{"compound": "InGaZnO4 quenched into the amorphous state at 3 K ps⁻¹", "system": "O atom (neighbours Ga at 1.83 Å (which has 4 O), Zn at 1.89 Å (3 O), Zn at 1.97 Å (4 O); 2.54 Å from the defect) at an O vacancy holding one H (charge -1; as H on metal; the missing O was bonded to 1 Ga and 2 Zn; nearest metals Ga at 1.8 Å, Zn at 2.0 Å, Zn at 2.7 Å, Ga at 3.0 Å and Ga at 3.3 Å)", "method": "LAK ΔSCF on r²SCAN geometries", "remark": "not checked against measurements; a learned potential made the glass; metals trap two of the electrons, and in HSE06 such forms are almost never as stable as charge +1; includes a lasting rearrangement of the glass; without the cell's charged background, about 0.2 eV higher per unit of positive charge", "O 1s chemical shift in binding energy, referenced to the average of all O sites in the defect-free film [eV]": -0.42}